Simulation summary

| compound | space group | functional | remark | result |
|---|---|---|---|---|
| triclinic NaPO$_{3}$ | P-1 | diffusion Monte Carlo on cohesion (with LDA's fixed nodes) | - | E$_{coh}$ (DMC) 4.99 eV atom⁻¹ |
| monoclinic Ca$_{2}$(O$_{2}$)F$_{2}$ | C2/m | r²SCAN+rVV10 | - | magnetic moment per atom 0.00 μB/atom |
| corundum-type Mg4Ta2O9 | P-3c1 | derived from the RPA on formation and cohesion (on r²SCAN's orbitals) | - | random-phase approximation (RPA) formation energy E$_{f}$ normalized per O atom -5.18 eV |
| rhombohedral HgSbAs(0001) surface | R3m | r²SCAN+rVV10 | - | surface formation energy 0.23 J m-2 |
| Heusler LiNi2Ge | Fm-3m | DFT (r2SCAN) | the magnetic order is undecided | largest atom-resolved magnetic moment 0.12 μ_B; μ_0M_s 0.06 T; abs(P(E$_{F}$)) 24 %; energy of the lowest non-ferromagnetic order relative to the ferromagnetic state 0.0 meV per magnetic atom |
| orthorhombic InAsSe | Pnma | DD-RSH-CAM with spin-orbit coupling | - | theoretical bandgap difference (lowest direct − fundamental, DD-RSH-CAM) 0.00 eV |
| rhombohedral Th$_{2}$TiAl$_{3}$ | R-3m | the RPA on the volume (on r²SCAN's orbitals) | - | volume in the random-phase approximation 22.44 Å^3/atom |
| CaBeO2 | I-42d | AFQMC on cohesion (against r²SCAN) | - | change in cohesive energy on going from DFT to auxiliary-field QMC -0.15 eV atom⁻¹ |